Crystal & Case & Functional & Remark & Result \\
\hline
alpha-calcium fluoride & interstitial Ge (Ge_i), ground-state configuration along the migration path & r2SCAN & depends on the cell's size; not checked against measurements & relaxation volume (charge state +2, electron reservoir at the VBM) 23.0 Å3; relaxation volume (charge state +2, electron reservoir at the CBM) 44.5 Å3 \\
bare (111)-oriented copper surface & C atom (bonded to 3 H and N; one of 2 alike) of intact adsorbed SiH3(NMe2), θ = 1.14 nm⁻² & RPBE ΔSCF on r2SCAN+rVV10 geometries & its lab check passed, but had no case like this & C 1s core-level binding energy relative to EF (calibrated against one experimental peak) 285.69 eV \\
As2Se3 in non-crystalline form & one NH3 molecule & transition-state theory on PBE0-D3(BJ) on r2SCAN+rVV10 geometries & not checked against measurements; a learned potential made the glass; uncertain by an order of magnitude or more; a real film may be far more permeable; in some cells one of the path's saddles is unconfirmed, so the barrier may be too low, or a lower path may be missing & log10 of the permeability coefficient in mol/(m·s·Pa) at infinite dilution and 200 °C, median over 5 simulation cells -19.2; log10 of the permeability coefficient in mol/(m·s·Pa) at infinite dilution and 400 °C, median over 5 simulation cells -18.1 \\
the reaction AlH(CH3)2* → Al(CH3)2* + H* on Al-terminated γ-TiAl(110) precovered with 4.4 N(CH3)2 per nm² & 1.37 nm² cell & harmonic transition-state theory on RPBE//rev-vdW-DF2 & the layer rearranges into a higher form than its reference, and a lower one may exist & log10(k_rev/s⁻¹) at 300 °C, per site at unit coverages 4.3; log10(reaction probability per collision from the gas) at 300 °C, site blocking by the layer ignored -13.0 \\